First-principles data

[PBE] copper gallium selenide (CuGaSe2) (P4/mmm) (remark: doubtful: it includes the strain energy of another functional's geometry): energy relative to the I-42d structure = 195.8 meV/atom
[LDA] AgLiF2 (Pmn21) (remark: doubtful: it includes the strain energy of another functional's geometry): energy relative to the I-42d structure = -20.96 meV/atom
[LDA] AgInSe2 (I41/amd) (remark: doubtful: it includes the strain energy of another functional's geometry): energy relative to the I-42d structure = 29.14 meV/atom
[rSCAN] ZnGeAs2 (R3m) (remark: doubtful: it includes the strain energy of another functional's geometry): energy relative to the I-42d structure = 71.10 meV/atom
[PBE+D3(BJ)] magnesium indium selenide (MgIn2Se4) (R-3m): energy relative to the I-42d structure = -45.26 meV/atom
[r2SCAN] germanium diselenide (GeSe2) (P-3m1) (remark: doubtful: it includes the strain energy of another functional's geometry): energy relative to the I-42d structure = 173.6 meV/atom
[LDA] CuAu-type copper indium telluride: energy relative to the I-42d structure = 3.55 meV/atom
[WC] silver aluminium sulfide (AgAlS2) (P3m1): energy relative to the I-42d structure = 28.39 meV/atom
[LDA] AIS (AgInS2) (R3m): energy relative to the I-42d structure = 41.56 meV/atom
[r2SCAN] germanium(IV) sulfide (GeS2) (P42/nmc) (remark: doubtful: it includes the strain energy of another functional's geometry): energy relative to the I-42d structure = 32.62 meV/atom
[PBEsol] copper indium sulfide (CuInS2) (P3m1): energy relative to the I-42d structure = 74.45 meV/atom
[LDA] copper gallium disulfide (CuGaS2) (R3m): energy relative to the I-42d structure = 159.9 meV/atom
[LDA] copper indium diselenide (CuInSe2) (P-4m2) (remark: doubtful: it includes the strain energy of another functional's geometry): energy relative to the I-42d structure = 2.65 meV/atom